DFT results

According to GGA-PBEsol, the (100) surface of Hg5S3Se2 (C2) (9.5 Å film) has a surface energy γ of 0.31 J/m^2. According to GAM, the (0 0 1) face of ZrCdF6 (No. 225) (t_film = 12.7 Å) (remark: doubtful: it includes the strain energy of another functional's geometry) has a surface energy γ of 0.29 J/m^2. According to PET-OMat-S (machine-learned potential), the (1 1 0) face of InPtZr (No. 216) (t_film = 9.0 Å) has a surface energy γ of 1.26 J/m^2. According to r²SCAN, the (11-20) face of AlZnCu2Sc4 (No. 166) (t_film = 9.3 Å) has a surface energy γ of 1.39 J/m^2. According to r²SCAN, the (0 1 0) face of AgRuO4 (No. 2) (t_film = 9.6 Å) has a surface energy γ of 0.40 J/m^2. At the GGA-PBEsol level, the (1 1 0) face of Rh2HfLa (No. 123) (t_film = 6.9 Å) shows a surface energy γ of 1.29 J/m^2. At the GGA-PBEsol level, the (100) surface of MgGa2SiN4 (I-42m) (11.4 Å film) shows a surface energy γ of 3.30 J/m^2. At the GGA-PBEsol level, the (1 0 0) face of SnSeTe (No. 12) (t_film = 5.8 Å) shows a surface energy γ of 0.10 J/m^2.